Q: What does DFT (PBE) give for neutral V_In (site 2 of 2) in Sc4In2AlN7 (R3m, No. 160) (periodic cell with 42 atoms) (remark: doubtful: the moment doesn't fit the electron count, so bands are partly filled on this k-mesh)?
A: The total spin moment per cell is 1.355 μB and the maximum atom-resolved spin moment is 0.212 μB.

Task: estimate the DFT-LDA result for neutral Cd_Ga in cadmium gallate spinel (periodic cell with 28 atoms) (remark: doubtful: the moment doesn't fit the electron count, so bands are partly filled on this k-mesh).
Answer: total spin moment per cell 0.625 μB and maximum atom-resolved spin moment 0.102 μB